Calculated properties

r²SCAN+rVV10 gives Sr2SbAs2 [P4/mbm] a real permittivity ε′ at 633 nm of -2.3 and an imaginary part of the dielectric function at 633 nm of 15.
r2SCAN predicts that LaCoRuGa2 [I-4m2] has a La-site Vzz of -13.1 ×10²¹ V/m², a η of the EFG at La of 0.00, a modulus of the lanthanum nuclear quadrupole coupling e²Qq/h of 65.3 MHz, a highest zero-field quadrupole resonance frequency of the La nuclei of 14.0 MHz, a Co-site Vzz of 1.62 ×10²¹ V/m² and a η of the EFG at Co of 0.00.
r²SCAN+rVV10 gives orthorhombic C7H5F2NO2 [No. 19] an electron effective mass me* along the b direction of 4.1 m0 and an effective mass of electrons along the crystallographic a axis of 4.8 m0.
r2SCAN predicts that VCoRhZn [P4mm] has an avg. Bader vol. (V) of 9.3 Å^3, an avg. Bader vol. (Co) of 13.0 Å^3, an avg. Bader vol. (Rh) of 16.8 Å^3 and an avg. Bader vol. (Zn) of 11.6 Å^3.
r²SCAN+rVV10 gives monoclinic LiTlNpBr5 [No. 15] an unsigned on-site spin magnetic moment (Np, w/ SOC) of 3.63 Bohr magnetons and a total spin magnetic moment with spin-orbit coupling of 3.88 μB per formula unit.
r²SCAN+U gives rhombohedral Ni2(OH)3Cl [No. 166] a VBM offset between the two spin channels of 1.08 eV and an energy of the other spin channel's band edge above the conduction band minimum of 0.72 eV.
r²SCAN+rVV10 predicts that monoclinic AgInCl5 [No. 15] has a hull distance of 61 meV/atom, a cohesive energy of 2.79 eV/atom and a ρ_calc of 3.67 g/cm³.
r²SCAN+U predicts that YMn3Al4O12 [Im-3] has an elastic constant C11 of 415 GPa, an elastic constant C12 of 136 GPa and an elastic constant C44 of 156 GPa.